| compound | system | method | remark | ¹⁷O C_Q [MHz] |
|---|---|---|---|---|
| InGaZnO4 quenched into the amorphous state at 270 K ps⁻¹ | O atom (bonded to 1 In and 2 Ga at 1.90 to 2.17 Å), defect-free, quenched sample 5 | HSE06 on r2SCAN geometries | such values missed their lab check; a learned potential made the glass | 3.75 |